First-principles data

With DFT-r2SCAN, we obtain for Cd at the Hg position in CuHgF5 (C2/m) (1 in 4) a substitution energy E_sub of -2.60 eV.
Calculations on Zr substituting for Ti in TiNb5 (C2/m) (1 in 4) with DFT-PBEsol yield a substitution energy E_sub of 0.22 eV.
With mBEEF, we obtain for Si at the P position (site 3 of 4) in In5Ga2P4As3 (Cm) (1 in 12) (remark: doubtful: it includes the strain energy of another functional's geometry) a substitution energy E_sub of 1.90 eV.
Calculations on Ge substituting for Ga in Zr2Pt2GaAl (P-6m2) (1 in 6) with DFT-HSE06 yield a substitution energy E_sub of 0.02 eV.